Calculated properties

When the reaction O-H* + HfI4 → O-HfI3* + HI at a full inhibitor layer of butylphosphonic acid (bound by BuPO3H2 + OH* → PC4H10O3* + H2O; 3.4 per nm²), less one molecule per cell, on amorphous SiO2 with 4.1 OH per nm² (1.45 nm² cell) is calculated with rev-vdW-DF2//r2SCAN+rVV10 (remark: not checked against measurements; an unconfirmed saddle; one patch of a glass that a learned potential made; the slab has a lower form), the transition-state energy relative to the separated reactants is -0.40 eV, the activation energy E$_a$ referenced to the adsorbed state is 1.41 eV and the transition-state energy difference between the inhibited and uninhibited surfaces (inhibited − uninhibited, each at its best site) is 0.18 eV. We ran HSE06 on r2SCAN geometries on an H atom (neighbours Ga at 1.59 Å (which has 3 O), Zn at 2.02 Å (4 O); nearest O at 2.46 and 2.69 Å) at an O vacancy holding one H (charge 0; as H on metal; the missing O was bonded to 2 In, 1 Ga and 1 Zn; nearest metals Zn at 2.0 Å, Ga at 2.2 Å, In at 2.6 Å, In at 2.9 Å and Ga at 3.2 Å) in low-density amorphous structure of InGaZnO$_4$ at 4.75 grams per cubic centimetre (remark: not checked against measurements; a learned potential made the glass; this form is never the stable one in HSE06) and found that its isotropic hyperfine constant A$_{iso}$ of ¹H is 8 MHz, its ¹H hyperfine coupling tensor principal component (smallest in magnitude) is 7.1 MHz, its middle eigenvalue of the ¹H hyperfine matrix (ordered by magnitude) is 7.3 MHz and its principal value of A(¹H) with the largest magnitude is 9.8 MHz.